Compound, Method, TS Si···I distance (bond cleavage) [Å], Magnitude of the TS imaginary frequency with the slab atoms held fixed [cm⁻¹], Transition-state net Bader charge of the adsorbate [e], ΔE_ZPE‡ for the forward reaction [eV]
SiF₃I_ads → SiF₃_ads + I_ads on silicon-terminated tetragonal MoSi₂(112), rev-vdW-DF2, 2.54, 75, -0.26, -0.02